Simulation summary

Ti2VSn (No. 63) / MACE-MPA-0 (machine-learned potential) / bulk elastic modulus: 114 GPa
Al4CO4 (No. 36), under +2.25% shear between [010] and [100] / evGW0@r2SCAN / computed band gap: 6.35 eV